When the (11-20) facet of GaInAsBi (No. 156) (8.7 Å film) is calculated with PBE+D3(BJ), the ionization potential (IP) is 4.55 eV.
We ran LDA on a (110) slab of SnPbS2 (about 12 Å thick ({100} on the underlying cubic axes), with Mg for the outermost Pb) and found that its ionization potential (IP) is 4.53 eV.